| formula | case | theory | remark | segregation energy from a substitutional site in bulk MoSi2 (negative if bound) [eV] |
|---|---|---|---|---|
| Cu-for-Mo substitution at the (114)[1-10] symmetric tilt grain boundary in MoSi2 with the C11b structure | substituting for Mo 2.6 Å from the boundary plane, one solute atom per 0.81 nm² | r²SCAN | not checked against measurements | -0.58 |